Computed values

Task: estimate the r²SCAN with HSE06's shift result for Al21.7Hf10.3Sr7.5O60.6 glass (remark: a learned potential made the glass).
Answer: calculated Tauc gap 5.78 eV and RI at 633 nm 1.802

Q: What does r²SCAN with HSE06's shift give for amorphous Si37Ge10Se53 (remark: a learned potential made the glass; this method failed a lab check: Tauc gap, between like materials)?
A: The calculated Tauc gap is 1.84 eV.

Task: estimate the r²SCAN with HSE06's shift result for Sn20.5Al8Si6.2O65.3 glass (remark: a learned potential made the glass).
Answer: calculated Tauc gap 3.07 eV and RI at 633 nm 1.862

Task: estimate the r²SCAN with HSE06's shift result for Hf20.7Si12.7O66.7 glass (remark: a learned potential made the glass).
Answer: calculated Tauc gap 5.80 eV and RI at 633 nm 1.866

Task: estimate the r²SCAN with HSE06's shift result for Ti15.1Ta8.9Nb6.8O69.3 glass (remark: a learned potential made the glass).
Answer: calculated Tauc gap 4.19 eV and RI at 633 nm 2.244

Task: estimate the r²SCAN with HSE06's shift result for amorphous Si86Li14 oxide (remark: a learned potential made the glass).
Answer: calculated Tauc gap 7.30 eV and RI at 633 nm 1.499

Q: What does r²SCAN with HSE06's shift give for amorphous Y38Al34Hf28 oxynitride with 44% N (remark: a learned potential made the glass)?
A: The calculated Tauc gap is 3.74 eV and the RI at 633 nm is 2.204.

Task: estimate the r²SCAN with HSE06's shift result for Si21.4Ca12.2Al4.6O61.8 glass (remark: a learned potential made the glass).
Answer: calculated Tauc gap 6.53 eV and RI at 633 nm 1.588

Q: What does r²SCAN with HSE06's shift give for Ta22Si4.5Zr3.3O70.3 glass (remark: a learned potential made the glass)?
A: The calculated Tauc gap is 4.75 eV and the RI at 633 nm is 2.018.

Task: estimate the r²SCAN with HSE06's shift result for Ti23.7Mg14.5O61.8 glass (remark: a learned potential made the glass).
Answer: calculated Tauc gap 4.22 eV and RI at 633 nm 2.170

Task: estimate the r²SCAN with HSE06's shift result for GaSiSe glass (atomic ratio Ga:Si:Se = 8:29:63) (remark: a learned potential made the glass; this method failed a lab check: Tauc gap, between like materials).
Answer: calculated Tauc gap 2.53 eV

Task: estimate the r²SCAN with HSE06's shift result for Hf15.8Al10.2Zr9.1O65 glass (remark: a learned potential made the glass).
Answer: calculated Tauc gap 5.41 eV and RI at 633 nm 2.027

Q: What does r²SCAN with HSE06's shift give for amorphous Ge29Sb24As17Se30 (remark: a learned potential made the glass; this method failed a lab check: Tauc gap, between like materials)?
A: The calculated Tauc gap is 0.535 eV.

Task: estimate the r²SCAN with HSE06's shift result for Al23.5Si10.5K6.5O59.5 glass (remark: a learned potential made the glass).
Answer: calculated Tauc gap 5.85 eV and RI at 633 nm 1.534

Q: What does r²SCAN with HSE06's shift give for Hf19.7Ti13.7O66.7 glass (remark: a learned potential made the glass)?
A: The calculated Tauc gap is 4.18 eV and the RI at 633 nm is 2.213.

Task: estimate the r²SCAN with HSE06's shift result for amorphous Hf35Si34Ta31 oxide (remark: a learned potential made the glass).
Answer: calculated Tauc gap 5.20 eV and RI at 633 nm 1.863